Calculated properties

Rh (Fm-3m) (uniaxial strain ⊥ (110), zero transverse strain) was studied in r2SCAN (remark: run without spin, though a magnetic state lies lower at the highest stress; past the first instability in r2SCAN), where its bond length d of the most stretched Rh–Rh pair at a tensile strain of 30% equals 3.493 Å, its bond length d of the most stretched Rh–Rh pair at a tensile strain of 33% equals 3.574 Å, its bond length d of the most stretched Rh–Rh pair at a tensile strain of 36% equals 3.655 Å, its bond length d of the most stretched Rh–Rh pair at a tensile strain of 39% equals 3.735 Å, its bond length d of the most stretched Rh–Rh pair at a tensile strain of 42% equals 3.816 Å and its bond length d of the most stretched Rh–Rh pair at a tensile strain of 45% equals 3.896 Å.